r2SCAN molecular dynamics predicts that one impact of a neutral 50 eV Ar atom on H-terminated Si(100)-(2×1) (one H per dimer atom) (0° incidence, targeted 0.1 Å from the center of the widest gap between the uppermost atoms, passing 1.91 Å from Si at −1.2 Å and 0.15 Å from Si at −2.5 Å relative to the top, 0 K slab) (remark: one trajectory, not a mean) has a projectile–H distance of closest approach of 2.73 Å, a projectile–Si distance of closest approach of 1.38 Å, a highest single-atom silicon recoil energy in the target of 36.43 eV and a highest single-atom hydrogen recoil energy in the target of 0.09 eV.